Simulation summary

According to r2SCAN+rVV10, LaOsI in R-3m has a ΔHf of -0.90 eV per atom.
At the r2SCAN meta-GGA level, cubic Ca6BiAsN2 in Fm-3m, No. 225 shows a ΔHf of -1.24 eV per atom.
At the r2SCAN meta-GGA level, SbB5O8F2 in Cmc21 shows a ΔHf of -2.48 eV per atom.
At the r2SCAN meta-GGA level, tetragonal CaZn4Ga2Ge2 in P4/mmm, No. 123 shows a ΔHf of -0.12 eV per atom.
At the r2SCAN meta-GGA level, tetragonal Tb2Pd4AsP3 in P4mm, No. 99 shows a ΔHf of -0.99 eV per atom.
At the r2SCAN meta-GGA level, hexagonal LiZnSi in P-6m2, No. 187 shows a ΔHf of -0.16 eV per atom.
At the rev-vdW-DF2 level, tetragonal LaSbSe in P4/nmm, No. 129 shows a ΔHf of -1.56 eV per atom.
At the GGA-PBEsol level, NaPd3Si2 in Imma shows a ΔHf of -0.65 eV per atom.
At the r2SCAN+rVV10 level, LiCrSn2Se6 in C2/m shows a ΔHf of -0.70 eV per atom.
At the r2SCAN meta-GGA level, monoclinic TaVH2 in P2/m, No. 10 shows a ΔHf of -0.20 eV per atom.
According to r2SCAN+rVV10, cubic BaPdBi in P2_13, No. 198 has a ΔHf of -0.78 eV per atom.
According to r2SCAN+rVV10, rhombohedral Zn7Sb2 in R-3m, No. 166 has a ΔHf of 0.24 eV per atom.